{"formula": "Sn3Ag", "sg": "P-6m2", "xc": "MACE-MPA-0 (machine-learned potential)", "minimum optical phonon frequency ω_min at the Γ point (imaginary modes negative) [cm^-1]": 13.71}
{"formula": "CoNa2GeO4", "sg": "P-3m1", "xc": "PET-OMat-S (machine-learned potential)", "minimum optical phonon frequency ω_min at the Γ point (imaginary modes negative) [cm^-1]": -92.32}
{"formula": "ordered AlP0.5As0.5", "sg": "R3m", "case": "(0001)-plane biaxial strain: +1.2%", "xc": "GGA-PBE", "minimum optical phonon frequency ω_min at the Γ point (imaginary modes negative) [cm^-1]": 93.50}
{"formula": "rock-salt ScS", "case": "(110)-plane biaxial strain: +0.75%", "xc": "GGA-PBEsol", "minimum optical phonon frequency ω_min at the Γ point (imaginary modes negative) [cm^-1]": 309.4}
{"formula": "Ga4Sb3Bi", "sg": "Amm2", "xc": "PET-OMAD-S (machine-learned potential)", "minimum optical phonon frequency ω_min at the Γ point (imaginary modes negative) [cm^-1]": 30.27}
{"formula": "1T-TiTe2", "xc": "r²SCAN+rVV10", "minimum optical phonon frequency ω_min at the Γ point (imaginary modes negative) [cm^-1]": 102.8}
{"formula": "BiCuCs2F6", "sg": "P4/mmm", "xc": "PET-MAD-S 1.6 (machine-learned potential)", "minimum optical phonon frequency ω_min at the Γ point (imaginary modes negative) [cm^-1]": -29.67}
{"formula": "HgZnS2", "sg": "P3m1", "case": "-0.5% biaxial strain in the (10-10) plane", "xc": "Stillinger-Weber (force field)", "minimum optical phonon frequency ω_min at the Γ point (imaginary modes negative) [cm^-1]": 77.15}
{"formula": "SnLa2N2S2", "sg": "P-6m2", "xc": "PET-MAD-S 1.6 (machine-learned potential)", "minimum optical phonon frequency ω_min at the Γ point (imaginary modes negative) [cm^-1]": 23.52}
{"formula": "BiCd2", "sg": "P6/mmm", "case": "at the lattice parameters of In2Bi", "xc": "GGA-PBE", "minimum optical phonon frequency ω_min at the Γ point (imaginary modes negative) [cm^-1]": -37.89}
{"formula": "In4CdAs4Te", "sg": "R3m", "xc": "MACE-MPA-0 (machine-learned potential)", "minimum optical phonon frequency ω_min at the Γ point (imaginary modes negative) [cm^-1]": 22.84}
{"formula": "AlRh2Mg", "sg": "Fm-3m", "xc": "GGA-PBEsol", "minimum optical phonon frequency ω_min at the Γ point (imaginary modes negative) [cm^-1]": 194.5}
{"formula": "NbZrCl6", "sg": "Fm-3m", "xc": "SevenNet-0 (machine-learned potential)", "minimum optical phonon frequency ω_min at the Γ point (imaginary modes negative) [cm^-1]": -83.75}
{"formula": "L12 Rh3Hf", "case": "(001)-plane biaxial strain: -2.4%", "xc": "GGA-PBEsol", "minimum optical phonon frequency ω_min at the Γ point (imaginary modes negative) [cm^-1]": 133.7}
{"formula": "LaScInN3", "sg": "Imm2", "xc": "PET-OMAD-S (machine-learned potential)", "remark": "doubtful: it relaxed to a cell whose proportions differ from the given one's by over 8%", "minimum optical phonon frequency ω_min at the Γ point (imaginary modes negative) [cm^-1]": 63.93}
{"formula": "PbCd2F6", "sg": "I4/mmm", "xc": "GGA-PBEsol", "remark": "doubtful", "minimum optical phonon frequency ω_min at the Γ point (imaginary modes negative) [cm^-1]": -94.40}
{"formula": "Al2BiScO6", "sg": "R32", "xc": "MACE-MPA-0 (machine-learned potential)", "minimum optical phonon frequency ω_min at the Γ point (imaginary modes negative) [cm^-1]": -217.5}
{"formula": "Sc2CH2", "sg": "I-4m2", "xc": "r²SCAN", "minimum optical phonon frequency ω_min at the Γ point (imaginary modes negative) [cm^-1]": 192.8}
{"formula": "layered alpha-AlLiO2", "case": "(0001)-plane biaxial strain: -0.5%", "xc": "GGA-PBEsol", "minimum optical phonon frequency ω_min at the Γ point (imaginary modes negative) [cm^-1]": 261.2, "mean clamped-ion dielectric constant": 3.105}
{"formula": "ordered Ge2.5Sn0.5N4", "sg": "I-4", "xc": "GGA-PBEsol", "minimum optical phonon frequency ω_min at the Γ point (imaginary modes negative) [cm^-1]": 104.0, "mean clamped-ion dielectric constant": 6.137, "mean long-wavelength refractive index": 2.477}
{"formula": "Sn8AuAg", "sg": "C222", "xc": "PET-OMat-S (machine-learned potential)", "minimum optical phonon frequency ω_min at the Γ point (imaginary modes negative) [cm^-1]": 21.35}
{"formula": "ordered WSe1.5S0.5", "case": "ultrathin sheet", "xc": "Stillinger-Weber (force field)", "minimum optical phonon frequency ω_min at the Γ point (imaginary modes negative) [cm^-1]": 122.0}
{"formula": "L12 Ir3V", "xc": "GGA-PBEsol", "minimum optical phonon frequency ω_min at the Γ point (imaginary modes negative) [cm^-1]": 124.2}
{"formula": "KCdF3", "sg": "Pm-3m", "case": "on the lattice of KZnF3", "xc": "GGA-PBE", "minimum optical phonon frequency ω_min at the Γ point (imaginary modes negative) [cm^-1]": -126.1, "mean clamped-ion dielectric constant": 2.381, "mean long-wavelength refractive index": 1.543, "optical anisotropy Δn (n_e − n_o)": 0.000, "measured": "unstrained KCdF3 (Pnma): refractive index 1.46 (at 589 nm)"}
{"formula": "NaNdS2", "sg": "R-3m", "case": "-0.5% biaxial strain in the (0001) plane", "xc": "GGA-PBE", "minimum optical phonon frequency ω_min at the Γ point (imaginary modes negative) [cm^-1]": 109.9}
{"formula": "AuLi3", "sg": "Fm-3m", "xc": "GGA-PBE", "minimum optical phonon frequency ω_min at the Γ point (imaginary modes negative) [cm^-1]": 162.9}
{"formula": "CuPt", "sg": "P4/mmm", "case": "at 12 GPa", "xc": "PET-OMat-S (machine-learned potential)", "minimum optical phonon frequency ω_min at the Γ point (imaginary modes negative) [cm^-1]": 181.3}
{"formula": "fluorite CdF2", "sg": "Fm-3m", "xc": "LDA", "minimum optical phonon frequency ω_min at the Γ point (imaginary modes negative) [cm^-1]": 244.3, "mean clamped-ion dielectric constant": 2.929, "mean long-wavelength refractive index": 1.711, "optical anisotropy Δn (n_e − n_o)": 0.000, "measured": "electronic permittivity 2.4 (fluorite), refractive index 1.56 (C1 (fluorite), at 589 nm)"}
{"formula": "C7Sn", "sg": "P3m1", "xc": "GFN1-xTB (tight binding)", "minimum optical phonon frequency ω_min at the Γ point (imaginary modes negative) [cm^-1]": 105.8}
{"formula": "AlInPAs", "sg": "Pmm2", "case": "at 2 GPa", "xc": "GGA-PBE", "minimum optical phonon frequency ω_min at the Γ point (imaginary modes negative) [cm^-1]": 76.07}
{"formula": "ordered Cd0.5Hg0.5Te", "sg": "P-4m2", "xc": "CHGNet 0.3.0 (machine-learned potential)", "minimum optical phonon frequency ω_min at the Γ point (imaginary modes negative) [cm^-1]": 15.67}
{"formula": "Au2In3Sn", "sg": "R3m", "xc": "PET-OMAD-S (machine-learned potential)", "minimum optical phonon frequency ω_min at the Γ point (imaginary modes negative) [cm^-1]": 27.09}